{"formula": "Sr₂RhPd₄Sn₃", "sg": "P4̄m2", "xc": "r²SCAN", "unscreened Drude plasma frequency ħω_p [eV]": 4.23, "minimum Drude plasma frequency over polarization directions [eV]": 2.83, "lowest plasmon frequency [eV]": 12.20, "localised surface plasmon Q factor (−ε_1/ε_2) for 633 nm light": 0.64, "solar absorptance of an opaque sample [%]": 36, "visible light transmittance of a 10 nm film [%]": 39}
{"formula": "InGa₃Sn₃", "sg": "P6₃/m", "xc": "r²SCAN", "unscreened Drude plasma frequency ħω_p [eV]": 7.15, "minimum Drude plasma frequency over polarization directions [eV]": 6.33, "lowest plasmon frequency [eV]": 13.02, "localised surface plasmon Q factor (−ε_1/ε_2) for 633 nm light": 2.4, "solar absorptance of an opaque sample [%]": 10, "visible light transmittance of a 10 nm film [%]": 11}
{"formula": "SrCu", "sg": "P63/mmc", "xc": "r2SCAN+rVV10", "unscreened Drude plasma frequency ħω_p [eV]": 3.96, "lowest plasmon frequency [eV]": 5.70, "localised surface plasmon Q factor (−ε_1/ε_2) for 633 nm light": 1.4, "solar absorptance of an opaque sample [%]": 34, "visible light transmittance of a 10 nm film [%]": 56, "spectral extent of optical hyperbolicity [eV]": 0.00}
{"formula": "Zr₃Mn₂Cu", "sg": "P4/mmm", "xc": "r²SCAN", "unscreened Drude plasma frequency ħω_p [eV]": 4.54, "minimum Drude plasma frequency over polarization directions [eV]": 3.59, "lowest plasmon frequency [eV]": 15.51, "localised surface plasmon Q factor (−ε_1/ε_2) for 633 nm light": 0.18, "solar absorptance of an opaque sample [%]": 41, "visible light transmittance of a 10 nm film [%]": 32}
{"formula": "AgZnAl", "sg": "Imm2", "xc": "r²SCAN", "unscreened Drude plasma frequency ħω_p [eV]": 7.77, "minimum Drude plasma frequency over polarization directions [eV]": 5.19, "lowest plasmon frequency [eV]": 12.47, "localised surface plasmon Q factor (−ε_1/ε_2) for 633 nm light": 1.0, "solar absorptance of an opaque sample [%]": 22, "visible light transmittance of a 10 nm film [%]": 19}
{"formula": "LaRhPdGe₂", "sg": "P4/nmm", "xc": "r²SCAN", "unscreened Drude plasma frequency ħω_p [eV]": 4.44, "minimum Drude plasma frequency over polarization directions [eV]": 2.90, "lowest plasmon frequency [eV]": 12.77, "localised surface plasmon Q factor (−ε_1/ε_2) for 633 nm light": 0.52, "solar absorptance of an opaque sample [%]": 40, "visible light transmittance of a 10 nm film [%]": 46}
{"formula": "Y6As5P", "sg": "C2/m", "xc": "r²SCAN", "unscreened Drude plasma frequency ħω_p [eV]": 1.75, "lowest plasmon frequency [eV]": 10.85, "solar absorptance of an opaque sample [%]": 63, "visible light transmittance of a 10 nm film [%]": 40, "spectral extent of optical hyperbolicity [eV]": 0.00, "⟨ε_2^inter⟩ (800–2500 nm)": 5.8}
{"formula": "Sc₄CoPt₃", "sg": "I4/mmm", "xc": "r²SCAN", "unscreened Drude plasma frequency ħω_p [eV]": 4.84, "minimum Drude plasma frequency over polarization directions [eV]": 4.60, "lowest plasmon frequency [eV]": 12.61, "localised surface plasmon Q factor (−ε_1/ε_2) for 633 nm light": 0.44, "solar absorptance of an opaque sample [%]": 41, "visible light transmittance of a 10 nm film [%]": 41}
{"formula": "Ti₂Mn₃Si", "sg": "P6₃/mmc", "xc": "r²SCAN", "unscreened Drude plasma frequency ħω_p [eV]": 2.48, "lowest plasmon frequency [eV]": 19.20, "localised surface plasmon Q factor (−ε_1/ε_2) for 633 nm light": 0.00, "solar absorptance of an opaque sample [%]": 41, "visible light transmittance of a 10 nm film [%]": 19, "⟨ε_2^inter⟩ (800–2500 nm)": 44}
{"formula": "ZrNi₅P", "sg": "P4/mmm", "xc": "r²SCAN", "unscreened Drude plasma frequency ħω_p [eV]": 2.61, "minimum Drude plasma frequency over polarization directions [eV]": 2.48, "lowest plasmon frequency [eV]": 16.95, "solar absorptance of an opaque sample [%]": 42, "visible light transmittance of a 10 nm film [%]": 15, "spectral extent of optical hyperbolicity [eV]": 0.00}
{"formula": "ScZrSi", "sg": "P4/nmm", "xc": "r²SCAN", "unscreened Drude plasma frequency ħω_p [eV]": 3.07, "minimum Drude plasma frequency over polarization directions [eV]": 2.02, "lowest plasmon frequency [eV]": 15.81, "solar absorptance of an opaque sample [%]": 47, "visible light transmittance of a 10 nm film [%]": 20, "spectral extent of optical hyperbolicity [eV]": 0.00}
{"formula": "Ni₃Te₄", "sg": "C2/m", "xc": "r²SCAN", "unscreened Drude plasma frequency ħω_p [eV]": 4.23, "minimum Drude plasma frequency over polarization directions [eV]": 3.81, "lowest plasmon frequency [eV]": 18.60, "localised surface plasmon Q factor (−ε_1/ε_2) for 633 nm light": 0.74, "solar absorptance of an opaque sample [%]": 33, "visible light transmittance of a 10 nm film [%]": 33}
{"formula": "EuPdTeO₆", "sg": "P312", "xc": "r²SCAN", "unscreened Drude plasma frequency ħω_p [eV]": 0.59, "lowest plasmon frequency [eV]": 0.46, "energy width of the transparent range above the plasmon [eV]": 0.02, "solar absorptance of an opaque sample [%]": 83, "visible light transmittance of a 10 nm film [%]": 87, "⟨ε_2^inter⟩ (800–2500 nm)": 2.0}
{"formula": "YPdCuGa₂", "sg": "I4̄m2", "xc": "r²SCAN", "unscreened Drude plasma frequency ħω_p [eV]": 5.97, "lowest plasmon frequency [eV]": 13.94, "localised surface plasmon Q factor (−ε_1/ε_2) for 633 nm light": 1.8, "solar absorptance of an opaque sample [%]": 30, "visible light transmittance of a 10 nm film [%]": 55, "spectral extent of optical hyperbolicity [eV]": 0.00}
{"formula": "Mg₃Rh₂Zn₄", "sg": "C2/m", "xc": "r²SCAN", "unscreened Drude plasma frequency ħω_p [eV]": 4.82, "minimum Drude plasma frequency over polarization directions [eV]": 4.51, "lowest plasmon frequency [eV]": 14.58, "localised surface plasmon Q factor (−ε_1/ε_2) for 633 nm light": 0.03, "solar absorptance of an opaque sample [%]": 41, "visible light transmittance of a 10 nm film [%]": 26}
{"formula": "Co5In", "sg": "Cmmm", "xc": "r²SCAN", "unscreened Drude plasma frequency ħω_p [eV]": 6.56, "minimum Drude plasma frequency over polarization directions [eV]": 5.94, "lowest plasmon frequency [eV]": 14.33, "localised surface plasmon Q factor (−ε_1/ε_2) for 633 nm light": 0.69, "solar absorptance of an opaque sample [%]": 31, "visible light transmittance of a 10 nm film [%]": 31}
{"formula": "BaCa₃Cu", "sg": "Pm3̄m", "xc": "r²SCAN", "unscreened Drude plasma frequency ħω_p [eV]": 2.77, "lowest plasmon frequency [eV]": 4.12, "energy width of the transparent range above the plasmon [eV]": 0.00, "localised surface plasmon Q factor (−ε_1/ε_2) for 633 nm light": 0.83, "solar absorptance of an opaque sample [%]": 40, "visible light transmittance of a 10 nm film [%]": 47}
{"formula": "HfAlB4", "sg": "P6/mmm", "xc": "r²SCAN", "unscreened Drude plasma frequency ħω_p [eV]": 5.69, "minimum Drude plasma frequency over polarization directions [eV]": 5.62, "solar absorptance of an opaque sample [%]": 48, "visible light transmittance of a 10 nm film [%]": 36, "spectral extent of optical hyperbolicity [eV]": 0.00, "⟨ε_2^inter⟩ (800–2500 nm)": 12}
{"formula": "Sc₂HfIr₃", "sg": "Cmmm", "xc": "r²SCAN", "unscreened Drude plasma frequency ħω_p [eV]": 5.17, "minimum Drude plasma frequency over polarization directions [eV]": 3.09, "lowest plasmon frequency [eV]": 13.44, "localised surface plasmon Q factor (−ε_1/ε_2) for 633 nm light": 0.25, "solar absorptance of an opaque sample [%]": 41, "visible light transmittance of a 10 nm film [%]": 34}
{"formula": "Ag₅Ga₃", "sg": "P4̄m2", "xc": "r²SCAN", "unscreened Drude plasma frequency ħω_p [eV]": 6.41, "minimum Drude plasma frequency over polarization directions [eV]": 4.89, "lowest plasmon frequency [eV]": 10.02, "localised surface plasmon Q factor (−ε_1/ε_2) for 633 nm light": 0.92, "solar absorptance of an opaque sample [%]": 22, "visible light transmittance of a 10 nm film [%]": 20}
{"formula": "LuRuB4", "sg": "Pbam", "xc": "r²SCAN", "unscreened Drude plasma frequency ħω_p [eV]": 2.89, "minimum Drude plasma frequency over polarization directions [eV]": 2.69, "lowest plasmon frequency [eV]": 22.19, "solar absorptance of an opaque sample [%]": 54, "visible light transmittance of a 10 nm film [%]": 29, "spectral extent of optical hyperbolicity [eV]": 0.00}
{"formula": "CaSc4Pt5", "sg": "P4/mmm", "xc": "r²SCAN", "unscreened Drude plasma frequency ħω_p [eV]": 5.82, "minimum Drude plasma frequency over polarization directions [eV]": 4.10, "lowest plasmon frequency [eV]": 2.85, "energy width of the transparent range above the plasmon [eV]": 0.00, "localised surface plasmon Q factor (−ε_1/ε_2) for 633 nm light": 0.92, "solar absorptance of an opaque sample [%]": 33}
{"formula": "Zn₂In₂Ga₃", "sg": "C2/m", "xc": "r²SCAN", "unscreened Drude plasma frequency ħω_p [eV]": 8.89, "minimum Drude plasma frequency over polarization directions [eV]": 7.63, "lowest plasmon frequency [eV]": 12.42, "localised surface plasmon Q factor (−ε_1/ε_2) for 633 nm light": 1.8, "solar absorptance of an opaque sample [%]": 12, "visible light transmittance of a 10 nm film [%]": 10}
{"formula": "Zr₃Ta₄", "sg": "I4/mmm", "xc": "r²SCAN", "unscreened Drude plasma frequency ħω_p [eV]": 5.12, "minimum Drude plasma frequency over polarization directions [eV]": 3.45, "lowest plasmon frequency [eV]": 19.20, "localised surface plasmon Q factor (−ε_1/ε_2) for 633 nm light": 0.55, "solar absorptance of an opaque sample [%]": 35, "visible light transmittance of a 10 nm film [%]": 31}
{"formula": "Zr₂PdAu", "sg": "P4/mmm", "xc": "r²SCAN", "unscreened Drude plasma frequency ħω_p [eV]": 6.58, "minimum Drude plasma frequency over polarization directions [eV]": 6.38, "lowest plasmon frequency [eV]": 12.54, "localised surface plasmon Q factor (−ε_1/ε_2) for 633 nm light": 1.4, "solar absorptance of an opaque sample [%]": 30, "visible light transmittance of a 10 nm film [%]": 45}
{"formula": "HfPd₉Ga₂", "sg": "P4/mmm", "xc": "r²SCAN", "unscreened Drude plasma frequency ħω_p [eV]": 3.51, "minimum Drude plasma frequency over polarization directions [eV]": 3.04, "solar absorptance of an opaque sample [%]": 41, "visible light transmittance of a 10 nm film [%]": 13, "spectral extent of optical hyperbolicity [eV]": 0.00, "⟨ε_2^inter⟩ (800–2500 nm)": 36}
{"formula": "BaMnC", "sg": "P4/nmm", "xc": "r2SCAN+rVV10", "unscreened Drude plasma frequency ħω_p [eV]": 2.25, "minimum Drude plasma frequency over polarization directions [eV]": 0.78, "lowest plasmon frequency [eV]": 9.64, "localised surface plasmon Q factor (−ε_1/ε_2) for 633 nm light": 0.08, "solar absorptance of an opaque sample [%]": 54, "visible light transmittance of a 10 nm film [%]": 48}
{"formula": "SrYMg4", "sg": "F-43m", "xc": "r²SCAN", "unscreened Drude plasma frequency ħω_p [eV]": 3.56, "lowest plasmon frequency [eV]": 10.32, "localised surface plasmon Q factor (−ε_1/ε_2) for 633 nm light": 1.4, "solar absorptance of an opaque sample [%]": 31, "visible light transmittance of a 10 nm film [%]": 52, "⟨ε_2^inter⟩ (800–2500 nm)": 49}
{"formula": "ZrNbO₄", "sg": "I4₁md", "xc": "r²SCAN", "unscreened Drude plasma frequency ħω_p [eV]": 1.53, "minimum Drude plasma frequency over polarization directions [eV]": 1.44, "lowest plasmon frequency [eV]": 14.44, "solar absorptance of an opaque sample [%]": 73, "visible light transmittance of a 10 nm film [%]": 87, "spectral extent of optical hyperbolicity [eV]": 0.00}
{"formula": "Pd2Sn", "sg": "P63/mmc", "xc": "r²SCAN", "unscreened Drude plasma frequency ħω_p [eV]": 6.46, "minimum Drude plasma frequency over polarization directions [eV]": 5.23, "lowest plasmon frequency [eV]": 11.89, "localised surface plasmon Q factor (−ε_1/ε_2) for 633 nm light": 0.54, "solar absorptance of an opaque sample [%]": 37, "visible light transmittance of a 10 nm film [%]": 37}
{"formula": "antiperovskite Nd₃PbN", "sg": "Pm3̄m", "xc": "r2SCAN+rVV10", "unscreened Drude plasma frequency ħω_p [eV]": 4.14, "lowest plasmon frequency [eV]": 10.94, "solar absorptance of an opaque sample [%]": 49, "visible light transmittance of a 10 nm film [%]": 33, "⟨ε_2^inter⟩ (800–2500 nm)": 18}
{"formula": "Ag₃Sc₂SnSe₆", "sg": "C2/m", "xc": "r²SCAN", "unscreened Drude plasma frequency ħω_p [eV]": 1.83, "minimum Drude plasma frequency over polarization directions [eV]": 1.13, "lowest plasmon frequency [eV]": 0.51, "onset of interband transitions [eV]": 0.58, "energy width of the transparent range above the plasmon [eV]": 0.07, "solar absorptance of an opaque sample [%]": 67}